TaNbMoP3 (space group No. 38), (010) surface plane, slab thickness = 6.5 Å; r²SCAN (remark: doubtful: the cells may differ in a second way, such as a distortion that only some of them made, so their differences needn't come from the stated change); surface energy: 2.4 J/m²
(110)-oriented CuHfTi surface (space group I4mm), 6.4 Å thick film; r²SCAN; surface energy: 2.1 J/m²
(001)-oriented AgAu surface (space group Imma), 10.1 Å thick film; r²SCAN; surface energy: 1.0 J/m²
Mo3InS3 (space group P63/m), (0001) surface, 4.4 Å film; PET-MAD-S 1.6 (machine-learned potential); surface energy: 1.0 J/m²
(11-20)-oriented BaGaInPd surface (space group R3m), 8.9 Å thick film; SevenNet-l3i5 (machine-learned potential); surface energy: 0.5 J/m²
(110)-oriented AlPd<sub>5</sub>Zn<sub>4</sub> surface (space group P4/mmm), 4.4 Å thick film; r²SCAN; surface energy: 1.3 J/m²
(10-11)-oriented Co<sub>6</sub>Nb<sub>6</sub>Ta surface (space group R-3m), 8.4 Å thick film; r²SCAN; surface energy: 3.0 J/m²
(11-20)-oriented Cl<sub>6</sub>CrRbV surface (space group P312), 9.3 Å thick film; LDA (remark: doubtful: it includes the strain energy of another functional's geometry); surface energy: 0.4 J/m²